Computed values

zincblende indium(III) phosphide (space group F4̄3m), F substitutional on P, off-centre F configuration, q = +2, n_def = 1 × 10^20 cm^-3, phonon–electron scattering omitted
functional: PBEsol (partly with r2SCAN force constants) + T-matrix and Boltzmann transport
remark: the same calculation in r2SCAN missed its lab check on dopants that give free carriers; the defect's scattering is probably a little low; rough, as an atom is too loosely held to be harmonic
average rate of phonon scattering by defects at 0.5 THz: 1.2 ns⁻¹
average rate of phonon scattering by defects at 1 THz: 130 ns⁻¹
average rate of phonon scattering by defects at 1.5 THz: 70 ns⁻¹
average rate of phonon scattering by defects at 2 THz: 68 ns⁻¹
average rate of phonon scattering by defects at 3 THz: 95 ns⁻¹

beta-gallium(III) oxide, W substitutional on Ga, octahedral Ga site, +3 charge state, free-carrier scattering neglected, defect concentration 1×10²⁰ cm⁻³
functional: PBEsol (partly with r2SCAN force constants) + T-matrix and Boltzmann transport
remark: the same calculation in r2SCAN missed its lab check on dopants that give free carriers; the defect's scattering is probably a little low; the change in the bonds probably reaches beyond the atoms calculated
average rate of phonon scattering by defects at 1.5 THz: 250 ns⁻¹
average rate of phonon scattering by defects at 2 THz: 210 ns⁻¹
average rate of phonon scattering by defects at 3 THz: 160 ns⁻¹
average rate of phonon scattering by defects at 4 THz: 130 ns⁻¹
average rate of phonon scattering by defects at 6 THz: 140 ns⁻¹

beta-silicon nitride, V_Si, charge state -4, free-carrier scattering neglected, defect concentration 1 × 10²⁰ cm⁻³
functional: PBEsol (partly with r2SCAN force constants) + T-matrix and Boltzmann transport
remark: the same calculation in r2SCAN missed its lab check on dopants that give free carriers; the defect's scattering is probably a little low; this method makes the pure crystal's conductivity far too high; a lower structure may have been missed; this charge state may not be the stable one
average rate of phonon scattering by defects at 2 THz: 2.1 ns⁻¹
average rate of phonon scattering by defects at 3 THz: 24 ns⁻¹
average rate of phonon scattering by defects at 4 THz: 43 ns⁻¹
average rate of phonon scattering by defects at 6 THz: 240 ns⁻¹
average rate of phonon scattering by defects at 8 THz: 240 ns⁻¹
average rate of phonon scattering by defects at 12 THz: 180 ns⁻¹

rutile stannic oxide, Zr substitutional on Sn, N_defect = 1E+20 cm-3, zero defect charge
functional: HSE06 (partly with r2SCAN force constants) + T-matrix and Boltzmann transport
remark: the same calculation in r2SCAN missed its lab check
average rate of phonon scattering by defects at 1.5 THz: 0.18 ns⁻¹
average rate of phonon scattering by defects at 2 THz: 0.63 ns⁻¹
average rate of phonon scattering by defects at 3 THz: 36 ns⁻¹
average rate of phonon scattering by defects at 4 THz: 17 ns⁻¹
average rate of phonon scattering by defects at 6 THz: 13 ns⁻¹
average rate of phonon scattering by defects at 8 THz: 20 ns⁻¹

4H-silicon carbide, interstitial Fe, polytype 4H, charge state 0, unpaired electrons: 2, defect conc. 1E20/cm³
functional: r2SCAN + T-matrix and Boltzmann transport
remark: this method missed its lab check; leaves out scattering by the defect's spin or reorientation; rough, as an atom is too loosely held to be harmonic
average rate of phonon scattering by defects at 2 THz: 1.1 ns⁻¹
average rate of phonon scattering by defects at 3 THz: 8.5 ns⁻¹
average rate of phonon scattering by defects at 4 THz: 80 ns⁻¹
average rate of phonon scattering by defects at 6 THz: 280 ns⁻¹
average rate of phonon scattering by defects at 8 THz: 150 ns⁻¹
average rate of phonon scattering by defects at 12 THz: 150 ns⁻¹

zinc-blende GaAs (space group F-43m), Sb on Ga's site, neutral, 1e20 defects/cm³
functional: HSE06 (partly with r2SCAN force constants) + T-matrix and Boltzmann transport
remark: the same calculation in r2SCAN missed its lab check; rough, as its electronic state depends on the k-points; the force constants are rough
average rate of phonon scattering by defects at 0.5 THz: 1.4 ns⁻¹
average rate of phonon scattering by defects at 1 THz: 140 ns⁻¹
average rate of phonon scattering by defects at 1.5 THz: 130 ns⁻¹
average rate of phonon scattering by defects at 2 THz: 110 ns⁻¹
average rate of phonon scattering by defects at 3 THz: 59 ns⁻¹
average rate of phonon scattering by defects at 4 THz: 13 ns⁻¹

zinc-blende GaP (space group F-43m), Cl on P's site, charge +2, no free-carrier scattering, 1e20 defects/cm³
functional: HSE06 (partly with r2SCAN force constants) + T-matrix and Boltzmann transport
remark: the same calculation in r2SCAN missed its lab check on dopants that give free carriers; the defect's scattering is probably a little low
average rate of phonon scattering by defects at 0.5 THz: 0.032 ns⁻¹
average rate of phonon scattering by defects at 1 THz: 0.67 ns⁻¹
average rate of phonon scattering by defects at 1.5 THz: 6.4 ns⁻¹
average rate of phonon scattering by defects at 2 THz: 93 ns⁻¹
average rate of phonon scattering by defects at 3 THz: 39 ns⁻¹

2H-aluminum nitride, As substitutional on Al, charge state +2, free-carrier scattering neglected, defect concentration 1 × 10²⁰ cm⁻³
functional: r2SCAN + T-matrix and Boltzmann transport
remark: this method missed its lab check on dopants that give free carriers; the defect's scattering is probably a little low
average rate of phonon scattering by defects at 2 THz: 0.46 ns⁻¹
average rate of phonon scattering by defects at 3 THz: 2.8 ns⁻¹
average rate of phonon scattering by defects at 4 THz: 11 ns⁻¹
average rate of phonon scattering by defects at 6 THz: 99 ns⁻¹
average rate of phonon scattering by defects at 8 THz: 83 ns⁻¹
average rate of phonon scattering by defects at 12 THz: 81 ns⁻¹

zincblende aluminium phosphide (space group F4̄3m), S substitutional on P, charge state +1, free-carrier scattering neglected, defect concentration 1 × 10²⁰ cm⁻³
functional: r2SCAN + T-matrix and Boltzmann transport
remark: this method missed its lab check on dopants that give free carriers; the defect's scattering is probably a little low
average rate of phonon scattering by defects at 1 THz: 0.0028 ns⁻¹
average rate of phonon scattering by defects at 1.5 THz: 0.016 ns⁻¹
average rate of phonon scattering by defects at 2 THz: 0.062 ns⁻¹
average rate of phonon scattering by defects at 3 THz: 0.70 ns⁻¹
average rate of phonon scattering by defects at 4 THz: 3.8 ns⁻¹
average rate of phonon scattering by defects at 6 THz: 3.7 ns⁻¹

C (space group Fd-3m), interstitial O, neutral, 1e20 defects/cm³
functional: r2SCAN + T-matrix and Boltzmann transport
remark: this method missed its lab check; rough, as an atom is too loosely held to be harmonic
average rate of phonon scattering by defects at 4 THz: 96 ns⁻¹
average rate of phonon scattering by defects at 6 THz: 0.84 ns⁻¹
average rate of phonon scattering by defects at 8 THz: 2.5 ns⁻¹
average rate of phonon scattering by defects at 12 THz: 48 ns⁻¹
average rate of phonon scattering by defects at 16 THz: 72 ns⁻¹
average rate of phonon scattering by defects at 24 THz: 83 ns⁻¹

zincblende Ge₀.₅Si₀.₅ (space group F4̄3m), Hf substitutional on Ge, ordered configuration, 1×10²⁰ cm⁻³ neutral defects, Hf displaced from the lattice site on relaxation
functional: HSE06 (partly with r2SCAN force constants) + T-matrix and Boltzmann transport
remark: the same calculation in r2SCAN missed its lab check; from a small supercell, whose images affect the defect strongly; the real, disordered material conducts heat much less well
average rate of phonon scattering by defects at 0.5 THz: 0.084 ns⁻¹
average rate of phonon scattering by defects at 1 THz: 2.6 ns⁻¹
average rate of phonon scattering by defects at 1.5 THz: 77 ns⁻¹
average rate of phonon scattering by defects at 2 THz: 160 ns⁻¹
average rate of phonon scattering by defects at 3 THz: 130 ns⁻¹
average rate of phonon scattering by defects at 4 THz: 90 ns⁻¹

c-boron nitride, interstitial Ni, 1 × 10^20 defects per cm^3, each with charge +2 and 2 unpaired electrons, no phonon scattering by free carriers
functional: r2SCAN + T-matrix and Boltzmann transport
remark: this method missed its lab check on dopants that give free carriers; the defect's scattering is probably a little low; leaves out scattering by the defect's spin or reorientation; rough, as a distortion around the defect is nearly unstable
average rate of phonon scattering by defects at 3 THz: 2.7 ns⁻¹
average rate of phonon scattering by defects at 4 THz: 11 ns⁻¹
average rate of phonon scattering by defects at 6 THz: 200 ns⁻¹
average rate of phonon scattering by defects at 8 THz: 580 ns⁻¹
average rate of phonon scattering by defects at 12 THz: 290 ns⁻¹
average rate of phonon scattering by defects at 16 THz: 160 ns⁻¹

cubic indium(III) oxide, V_O, charge state +2, free-carrier scattering neglected, defect concentration 1 × 10²⁰ cm⁻³
functional: r2SCAN + T-matrix and Boltzmann transport
remark: this method missed its lab check on dopants that give free carriers; the defect's scattering is probably a little low; the change in the bonds probably reaches beyond the atoms calculated; a lower structure may have been missed; this charge state may not be the stable one
average rate of phonon scattering by defects at 0.5 THz: 0.042 ns⁻¹
average rate of phonon scattering by defects at 1 THz: 0.68 ns⁻¹
average rate of phonon scattering by defects at 1.5 THz: 3.6 ns⁻¹
average rate of phonon scattering by defects at 2 THz: 13 ns⁻¹
average rate of phonon scattering by defects at 3 THz: 68 ns⁻¹
average rate of phonon scattering by defects at 4 THz: 63 ns⁻¹

wurtzite zinc(II) oxide (space group P6₃mc), V_O, charge state +2, free-carrier scattering neglected, defect concentration 1 × 10²⁰ cm⁻³
functional: r2SCAN + T-matrix and Boltzmann transport
remark: this method missed its lab check on dopants that give free carriers; the defect's scattering is probably a little low; the longest shear waves are probably too slow; a lower structure may have been missed; this charge state may not be the stable one
average rate of phonon scattering by defects at 0.5 THz: 0.13 ns⁻¹
average rate of phonon scattering by defects at 1 THz: 1.8 ns⁻¹

monoclinic hafnia, Zr substitutional on Hf, N_defect = 1E+20 cm-3, zero defect charge
functional: PBEsol (partly with r2SCAN force constants) + T-matrix and Boltzmann transport
remark: the same calculation in r2SCAN missed its lab check; the host's anharmonic force constants fit less well than usual
average rate of phonon scattering by defects at 1.5 THz: 0.28 ns⁻¹
average rate of phonon scattering by defects at 2 THz: 0.92 ns⁻¹
average rate of phonon scattering by defects at 3 THz: 5.7 ns⁻¹
average rate of phonon scattering by defects at 4 THz: 23 ns⁻¹
average rate of phonon scattering by defects at 6 THz: 39 ns⁻¹
average rate of phonon scattering by defects at 8 THz: 43 ns⁻¹

c-silicon, Nb on a lattice site, off-centre Nb configuration, q = +1, n_def = 1 × 10^20 cm^-3, phonon–electron scattering omitted
functional: r2SCAN + T-matrix and Boltzmann transport
remark: this method missed its lab check on dopants that give free carriers
average rate of phonon scattering by defects at 1 THz: 0.35 ns⁻¹
average rate of phonon scattering by defects at 1.5 THz: 2.2 ns⁻¹
average rate of phonon scattering by defects at 2 THz: 10 ns⁻¹
average rate of phonon scattering by defects at 3 THz: 290 ns⁻¹
average rate of phonon scattering by defects at 4 THz: 190 ns⁻¹
average rate of phonon scattering by defects at 6 THz: 150 ns⁻¹